## FeCu2Al4 (I4/mmm), (101) surface, 11.5 Å film
EAM (force field) results
surface energy: 1.12 J/m²

## La3BiSe2 (P-3m1), (10-10) surface, 3.8 Å film
HSE06 results
remark: doubtful: it includes the strain energy of another functional's geometry
surface energy: 0.89 J/m²